Calculated properties

crystal & symmetry & case & functional & result \\
\hline
Hf2ZrN4 & Cmcm & temperature: 300 & hybrid DFT (HSE06) & κ$_{L}$ along the highest-κ$_{L}$ direction (BTE, HSE06, 300 K) 19.06 W/m·K; average isotopically pure lattice thermal conductivity at 300 K (BTE, HSE06) 12.38 W/m·K; fraction of the scattering of heat-carrying phonons arising from four-phonon (4ph) processes in an HSE06 Boltzmann transport calculation at 300 K 11.8 %; phonon MFP at 50% of cumulative κ$_{L}$ at 300 K from the HSE06 Boltzmann transport equation 17.2 nm; lattice contribution to the a-axis thermal conductivity at 300 K (HSE06 + BTE) 19.06 W/m·K; lattice thermal conductivity along the b axis at 300 K from the Boltzmann transport equation with HSE06 9.61 W/m·K \\
Sr$_{2}$Zr$_{7}$O$_{16}$ & R-3 & - & hybrid DFT (HSE06) & κ$_{L}$ along the highest-κ$_{L}$ direction (BTE, HSE06, 300 K) 6.39 W/m·K \\